Simulation summary

PBE run on AlIn₃N₄ (C2/m), under uniaxial strain of +1% in the [010] direction finished: energy relative to the unstrained cell = 0.935 meV/atom, uniaxial stress, positive in tension = 2.641 GPa
PBEsol run on fluorite calcium fluoride, [001]–[110] shear strain: +6.75% finished: mean distance to the nearest neighbour = 2.295 Å, shortest distance from F to its first shell of neighbours = 2.295 Å, longest distance from F to its first shell of neighbours = 2.404 Å